DFT results

[rev-vdW-DF2] splitting of the cyclic adsorbate CH2CH2CHCHCH into adsorbed CpH and one hydrogen adatom on the silicon-terminated (111) facet of NiSi2 (remark: this method missed its lab check; the barrier may be too low, as DFT didn't follow the whole path): activation barrier from the adsorbed reactant = 1.08 eV
[optB88-vdW//rev-vdW-DF2] SiI3* → SiI2* + I* on the Sc/Si-terminated ScSi(010) surface (lattice constants c < a < b) (remark: the same calculation in rev-vdW-DF2 missed its lab check; the program warned about an electronic state; the saddle is mainly another motion than the bond's breaking; a reactant or product has no intact minimum; further bonds break past the saddle): activation barrier from the adsorbed reactant = 0.17 eV
[optB88-vdW//rev-vdW-DF2] MoOI3(ads) → MoI3(ads) + O(ads) on hexagonal MoSi2(10-11) (Si termination) (remark: the same calculation in rev-vdW-DF2 missed its lab check; the surface itself rearranges; the saddle has no imaginary mode on a rigid slab): activation barrier from the adsorbed reactant = 0.74 eV
[RPBE//rev-vdW-DF2] TiSi2(131) surface step CHNH(ad) → CNH(ad) + H(ad) (Strukturbericht C54, Si/Ti-terminated, cell edges a < b < c): activation barrier from the adsorbed reactant = 0.85 eV
[r2SCAN+rVV10//rev-vdW-DF2] reaction CH3C(CH2)C(CH3)CH3* → dmbd* + H* on Ru(10-15), dmbd: 2,3-dimethylbutadiene (remark: the same calculation in rev-vdW-DF2 missed its lab check): activation barrier from the adsorbed reactant = 0.08 eV
[optB88-vdW//rev-vdW-DF2] the reaction WH2* → WH* + H* on W(110) (remark: the same calculation in rev-vdW-DF2 missed its lab check): activation barrier from the adsorbed reactant = 0.59 eV
[rev-vdW-DF2] COH(ads) → CO(ads) + H(ads) on CoSi2(110) with mixed Co/Si termination (remark: this method missed its lab check): activation barrier from the adsorbed reactant = 0.64 eV
[optB88-vdW//rev-vdW-DF2] the reaction CH3CHCHC* → CH2CHCHC* + H* on Al-terminated γ-TiAl(110) (remark: the same calculation in rev-vdW-DF2 missed its lab check): activation barrier from the adsorbed reactant = 1.25 eV
[RPBE//rev-vdW-DF2] Cu(C2H5)* → Cu* + C2H5* on the Cu(111) surface: activation barrier from the adsorbed reactant = 0.77 eV
[optB88-vdW//rev-vdW-DF2] the reaction CH2CHC* → CH2CC* + H* on Ir(211) (remark: the same calculation in rev-vdW-DF2 missed its lab check): activation barrier from the adsorbed reactant = 0.49 eV
[r2SCAN+rVV10//rev-vdW-DF2] the reaction SiH2N(C(CH3)(NCH3))(CH3)* → SiHN(C(CH3)(NCH3))(CH3)* + H* on Ni/Si-terminated NiSi(111) (remark: the same calculation in rev-vdW-DF2 missed its lab check; the barrier may be too low, as DFT didn't follow the whole path): activation barrier from the adsorbed reactant = 0.74 eV
[optB88-vdW//rev-vdW-DF2] elementary step *Ti(CH3CH(CH3)O)3 → *Ti(CH3CH(CH3)O)2 + *CH3CH(CH3)O over the Al-terminated Al3Ti (110) facet (remark: the same calculation in rev-vdW-DF2 missed its lab check): activation barrier from the adsorbed reactant = 0.93 eV
[r2SCAN+rVV10//rev-vdW-DF2] CH2CC_ads → CHCC_ads + H_ads on aluminum-terminated RuAl(100) (remark: the same calculation in rev-vdW-DF2 missed its lab check): activation barrier from the adsorbed reactant = 1.24 eV
[r2SCAN+rVV10//rev-vdW-DF2] the reaction SiH3SiH2SiH2* → SiH2SiH2* + SiH3* on Si-terminated MnP-type RhSi(011) (axes b < a < c) (remark: the same calculation in rev-vdW-DF2 missed its lab check): activation barrier from the adsorbed reactant = 0.68 eV
[RPBE//rev-vdW-DF2] the reaction (CH3)3CNH* → (CH3)3CN* + H* on Si-terminated Mo3Si(110): activation barrier from the adsorbed reactant = 1.36 eV
[optB88-vdW//rev-vdW-DF2] the reaction Ni(iPr-amd)2* → Ni(CH3CH(CH2)NC(CH3)NCH(CH3)CH3)(iPr-amd)* + H* on Al/Ni-terminated NiAl(110) precovered with 21.9 Ni per nm², 1.64 nm² cell, iPr-amd: N,N'-diisopropylacetamidinate (remark: the same calculation in rev-vdW-DF2 missed its lab check on clean surfaces' barriers; the barrier may be far too high, as the path may not begin at the reactant's lowest pose): activation barrier from the adsorbed reactant = 0.95 eV, energy of the transition state relative to the gas-phase reactant = -2.98 eV
[RPBE//rev-vdW-DF2] NHN(ads) → N2(ads) + H(ads) on TiN(100) with mixed N/Ti termination (remark: the saddle is mainly another motion than the bond's breaking): activation barrier from the adsorbed reactant = 0.45 eV
[r2SCAN+rVV10//rev-vdW-DF2] decomposition of surface-bound MoF2 to surface-bound MoF and F on Mo(110) with 8.0 coadsorbed N atoms per nm², supercell area of 1.12 nm² (remark: the same calculation in rev-vdW-DF2 missed its lab check on clean surfaces' barriers; the surface itself rearranges; only an estimate, as no saddle converged): activation barrier from the adsorbed reactant = 0.27 eV, reverse activation barrier from the separately adsorbed products = 0.28 eV, energy of the transition state less that on the clean surface, both relative to the gas = -0.49 eV
[rev-vdW-DF2] CHCHCHCHCCHC(ads) → CHCHCCHC(ads) + C2H2(ads) on Rh(111) (remark: this method missed its lab check): activation barrier from the adsorbed reactant = 1.16 eV
[RPBE//rev-vdW-DF2] reaction Ir(EtCp)(cod)* → Ir(cyclo[CH2CH2CHCHCH2CHCHCH])(EtCp)* + H* on Al/Ir-terminated IrAl(110), cod: 1,5-cyclooctadiene (remark: the reactant is unbound in this method, so this means little): activation barrier from the adsorbed reactant = 0.61 eV
[rev-vdW-DF2] the reaction SiCl2N(CH3)2* → N(CH3)2* + SiCl2* on Si-terminated tetragonal WSi2(112) (remark: this method missed its lab check): activation barrier from the adsorbed reactant = 0.30 eV
[rev-vdW-DF2] AlCl* → Al* + Cl* on CoAl(110) (Al/Co termination) (remark: this method missed its lab check): activation barrier from the adsorbed reactant = 0.98 eV, energy of the transition state relative to the gas-phase reactant = -2.02 eV
[optB88-vdW//rev-vdW-DF2] surface reaction SiH2CH3(a) → CH3(a) + SiH2(a) over Si-terminated IrSi(011) (axes b < a < c) (remark: the same calculation in rev-vdW-DF2 missed its lab check): activation barrier from the adsorbed reactant = 0.93 eV
[rev-vdW-DF2] reaction CH3C* → CH3* + C* on N-terminated ε-TaN(10-11) (remark: this method missed its lab check): activation barrier from the adsorbed reactant = 1.75 eV